{"compound": "tetragonal TiTa4C5", "space_group": "#87", "method": "PET-OMAD, Reuss's bound at 300 K, on a structure that the potential relaxed and DFT didn't", "Reuss bulk modulus at 300 K from a machine-learning interatomic potential [GPa]": 285.1}